{"compound": "AgIr6Rh", "space_group": "P4/mmm, #123", "method": "DFT (PBEsol)", "lowest q = 0 optical phonon frequency ν_opt (minus sign if imaginary) [cm^-1]": 97.46}
{"compound": "N", "space_group": "P-1, #2", "method": "r²SCAN+D3(BJ)", "remark": "doubtful", "hole effective mass (harmonic mean over directions) [m_e]": 5.231}
{"compound": "BiLa3Se2", "space_group": "P-3m1, #164", "system": "+0.5% biaxial strain in the (0001) plane", "method": "DFT (r2SCAN)", "lattice constant a [Å]": 4.480, "c [Å]": 10.78, "crystal density [g cm⁻³]": 6.945, "average nearest-neighbor distance [Å]": 3.124, "shortest Bi–neighbor distance in the first coordination shell [Å]": 3.260, "maximum first-shell bond length around bismuth [Å]": 3.260}
{"compound": "S5V2", "space_group": "Pmmn, #59", "method": "DFT (r2SCAN)", "hole effective mass (harmonic mean over directions) [m_e]": 1.071}
{"compound": "2H-CuGaO2", "space_group": "P63/mmc", "system": "+1% uniaxial strain along [0001]", "method": "DFT (PBEsol)", "mean lateral strain ε_lat [%]": -0.312}
{"compound": "AlSnV4", "space_group": "I422, #97", "method": "DFT (PBEsol)", "lowest q = 0 optical phonon frequency ν_opt (minus sign if imaginary) [cm^-1]": 69.83}
{"compound": "Pt7In", "space_group": "Fm-3m", "method": "DFT (r2SCAN)", "E_f [eV atom⁻¹]": -0.22}
{"compound": "IrNi3Ru4", "space_group": "P2/m, #10", "method": "hybrid DFT (HSE06)", "atomic volume [Å^3/atom]": 12.5}